Simulation summary

1. MgBi2O6 in P42/mnm, P substituting for O (site 2 of 2), 1 in 24: r²SCAN+rVV10 (remark: doubtful) total spin magnetic moment of the cell 1 μB, maximum local spin moment 0.112 μB
2. CsNaC2 in Pbcm, neutral H interstitial (H_i), 32 atoms/cell: GGA-PBEsol (remark: doubtful) total spin magnetic moment of the cell 0.111 μB, maximum local spin moment 0.006 μB
3. SrGa2O4 in I-42d, neutral vacant Sr site (Va_Sr), 28 atoms/cell: DD-r²SCANH total spin magnetic moment of the cell 2 μB, maximum local spin moment 0.311 μB
4. SrCu2B2O6 in I4/mcm, Ba substitutional on Sr (Ba_Sr), 1 in every 4 substituted: GGA-PBEsol (remark: not the ground state) total spin magnetic moment of the cell 8 μB, maximum local spin moment 0.605 μB
5. rutile SnO2, Cd substitutional on Sn (Cd_Sn), 1 in every 8 substituted: AK13 (remark: doubtful: the moment doesn't fit the electron count, so bands are partly filled on this k-mesh) total spin magnetic moment of the cell 1.856 μB, maximum local spin moment 0.224 μB
6. Y3Sc2InN6 in P2/m, C substitutional on N (C_N) (next to 2 Sc and 4 Y), 1 in every 12 substituted: DD-RSH-CAM (remark: doubtful) total spin magnetic moment of the cell 0.250 μB, maximum local spin moment 0.120 μB
7. CsHF in C2/m, Ba substituting for Cs, 1 in 8: r2SCAN meta-GGA total spin magnetic moment of the cell 1 μB, maximum local spin moment 0.010 μB
8. YbMnSb2 in P4/nmm, Mo substitutional on Mn (Mo_Mn), 1 in every 8 substituted: BEEF-vdW (remark: doubtful: the pseudopotential, basis or grid may have caused an error; 4f moments left out) total spin magnetic moment of the cell 3.827 μB, maximum local spin moment 3.625 μB
9. BaOsF6 in R-3m, Sr substitutional on Ba (Sr_Ba), 1 in every 4 substituted: Hartree-Fock total spin magnetic moment of the cell 8 μB, maximum local spin moment 1.407 μB
10. β-LaS2, P substitutional on S (P_S) (site 2 of 3), 1 in every 32 substituted: GAM (remark: doubtful) total spin magnetic moment of the cell 0.493 μB, maximum local spin moment 0.167 μB
11. InVO4-I, Ir substitutional on vanadium (Ir_V) (site 1 of 2), 1 in every 4 substituted: DFT-LDA total spin magnetic moment of the cell 2 μB, maximum local spin moment 0.981 μB
12. K2SCl6 in C2/m, Bi substitutional on S (Bi_S), 1 in every 4 substituted: GGA-PBEsol total spin magnetic moment of the cell 0.975 μB, maximum local spin moment 0.132 μB
13. Mg3MoO6 in R-3, neutral H interstitial (H_i), 40 atoms/cell: GGA-PBEsol total spin magnetic moment of the cell 1 μB
14. 4H-SnS2, Cd substitutional on Sn (Cd_Sn), 1 in every 18 substituted: DFT-LDA (remark: doubtful: the moment doesn't fit the electron count, so bands are partly filled on this k-mesh) total spin magnetic moment of the cell 1.694 μB, maximum local spin moment 0.198 μB
15. Li2O in Pnma, P substitutional on O (P_O), 25% P-doped: PBEsol+D3 (remark: doubtful) total spin magnetic moment of the cell 0.098 μB, maximum local spin moment 0.077 μB
16. γ-GaSe, Ru substitutional on Ga (Ru_Ga) (site 2 of 2), 1 in every 14 substituted: r²SCAN+D3(BJ) total spin magnetic moment of the cell 1 μB, maximum local spin moment 0.628 μB
17. Ba2LaTaO6 in R-3, Pt substitutional on Ta (Pt_Ta), 1 in every 4 substituted: r2SCAN meta-GGA total spin magnetic moment of the cell 1 μB, maximum local spin moment 0.395 μB
18. AlAsSe3 in C2/m, neutral vacant Al site (Va_Al), 30 atoms/cell: rVV10 total spin magnetic moment of the cell 0.999 μB, maximum local spin moment 0.203 μB
19. CsKSiH6 in F-43m, neutral vacant Cs site (Va_Cs), 72 atoms/cell: GGA-PBEsol (remark: doubtful) total spin magnetic moment of the cell 0.223 μB, maximum local spin moment 0.006 μB
20. CsCuC2 in P4_2/mmc, N substitutional on C (N_C), 1 in every 16 substituted: r2SCAN meta-GGA (remark: doubtful) total spin magnetic moment of the cell 0.247 μB, maximum local spin moment 0.013 μB
21. TiI2O7 in Cmc2_1, neutral I self-interstitial (I_i), 40 atoms/cell: GGA-PBEsol (remark: doubtful) total spin magnetic moment of the cell 0.324 μB, maximum local spin moment 0.057 μB
22. CrMnO4 in Cmcm, Fe substitutional on Cr (Fe_Cr), 1 in every 6 substituted: GGA-PBEsol (remark: not the ground state; doubtful: the moment doesn't fit the electron count, so bands are partly filled on this k-mesh) total spin magnetic moment of the cell 31.48 μB, maximum local spin moment 3.397 μB
23. Mg2SiO4 in P-3m1, H substitutional on O (H_O) (site 1 of 2), 1 in every 24 substituted: GGA-PBEsol total spin magnetic moment of the cell 1 μB, maximum local spin moment 0.144 μB
24. In6Ga2TeSe7, neutral antisite Te on the Ga sublattice (Te_Ga) (next to 1 In, 1 Se and 2 Te) in a sheet, 32 atoms/cell: GGA-PBEsol total spin magnetic moment of the cell 1 μB, maximum local spin moment 0.311 μB